Calculated properties

| formula | symmetry | functional | net magnetization [μB/atom] |
|---|---|---|---|
| Bi2CaO8Pb | P2 | DFT (r2SCAN) | 0.00 |